First-principles data

formula & space group & case & theory & result \\
\hline
Fe5 Ni1 V6 & Immm & - & r2SCAN+SOC & magnetocrystalline anisotropy K 0.038 MJ/m³; E$_{MAE}$ 0.0030 meV per magnetic atom \\
Ir1 N1 V2 & R$\bar{3}$m & 193Ir Mössbauer effect & r2SCAN meta-GGA & quadrupole splitting (QS) at the Ir site -2.12 mm/s; EFG tensor eigenvalue V$_{zz}$ for Ir -13.8 ×10²¹ V/m²; asymmetry parameter η of the Ir EFG tensor 0.00 \\